Cu4Pt2Co (No. 71) was studied in PBEsol, where its electronic density of states near the Fermi level (within about 0.4 eV) equals 0.792 states/eV per atom, its spin polarisation near the Fermi level equals -51.90 % and its maximum atom-resolved spin moment equals 1.771 μ_B. Within r2SCAN, a neutral tantalum-on-molybdenum antisite defect (8-fold site) in Mo4WTa3 (No. 123) (supercell of 32 atoms) is found to have an electronic density of states near the Fermi level (within about 0.4 eV) of 0.588 states/eV per atom.